When a 5-atom Cu cluster on Si(111), with one CH3 on each top Si atom (lowest form found, unreacted with the surface) is calculated with rev-vdW-DF2 (remark: the same calculation in r2SCAN+rVV10 missed its lab check; an atom lies within the surface; may include a change of the surface itself; includes the cost of raising sunken adatoms to the surface), the binding energy per atom against isolated adatoms (positive if bound) is 0.08 eV and the energy to detach one atom as an isolated adatom is 0.38 eV. We ran r2SCAN+rVV10 on platinum cluster (n = 6) on a bare TiN(111) substrate with an titanium-terminated surface (lowest form found, unreacted with the surface) (remark: this method missed its lab check; a larger cell may hold a lower, longer shape; the slab's magnetism may be an artefact; a cluster came too near its periodic image) and found that its binding energy per atom against isolated adatoms (positive if bound) is 0.17 eV, its energy to detach one atom as an isolated adatom is 0.15 eV, its energy per atom relative to the bulk metal is -1.18 eV, its binding energy per atom against free atoms (positive if bound) is 7.29 eV, its energy to split into adsorbed clusters of 4 and 2 atoms is 0.34 eV and its energy to split into adsorbed clusters of 3 and 3 atoms is 0.42 eV.